{"formula": "AuAl intermetallic", "sg": "P21/m", "case": "[001] axis strained uniaxially by +1.5%", "xc": "PET-OMAD-S (machine-learned potential)", "remark": "doubtful: it relaxed to a cell whose proportions differ from the given one's by over 8%", "strain energy Es [meV atom⁻¹]": 0.468, "longitudinal stress in uniaxial tension (+) or compression (−) [GPa]": 0.599}
{"formula": "Mo2W2S5Te3", "sg": "P3m1", "case": "-2.4% [11-20] uniaxial strain, lateral dimensions fixed", "xc": "BEEF-vdW", "strain energy Es [meV atom⁻¹]": 7.408, "longitudinal stress in uniaxial tension (+) or compression (−) [GPa]": -4.539}
{"formula": "barium gallium oxide (BaGa4O7)", "sg": "Pmn21", "case": "ε_biax = +1% in the (001) plane, all other strains zero", "xc": "GGA-PBEsol", "strain energy Es [meV atom⁻¹]": 0.453, "⟨σ∥⟩ (tension positive) [GPa]": 0.854}
{"formula": "Cs2SnGeI6", "sg": "R3m", "case": "+2% uniaxial strain along [11-20], other dimensions held", "xc": "PET-MAD-S 1.6 (machine-learned potential)", "remark": "doubtful: the cells may differ in a second way, such as a distortion that only some of them made, so their differences needn't come from the stated change", "strain energy Es [meV atom⁻¹]": -1.486, "longitudinal stress in uniaxial tension (+) or compression (−) [GPa]": 0.360}